Calculated properties

Q: What does DFT (PBEsol) give for a free-standing 2D crystal of AlIn4GaTe3Se3?
A: The mixing enthalpy ΔH_mix with respect to In5GaTe3Se3 and Al5GaTe3Se3 in the same 2D structure is -0.045 meV atom⁻¹.